Within DD-RSH-CAM with spin-orbit coupling, ZnGeTe₂ (space group P3m1) is found to have a computed minimum direct energy gap less the fundamental gap with the dielectric-dependent range-separated hybrid DD-RSH-CAM of 0.07 eV.

Within r2SCAN, La₃BiO₆ (space group R-3) is found to have a mass per unit volume of 6.61 g/cc, an energy relative to competing phases of 56 meV/atom and an E_coh per atom of 6.17 eV/atom.